Calculations on Cs2SrPb2Se4 in C2/m, no. 12 (biaxially strained by -1.5% in the (001) plane, cell otherwise fixed) with vdW-DF-cx yield a calculated energy gap of 1.11 eV.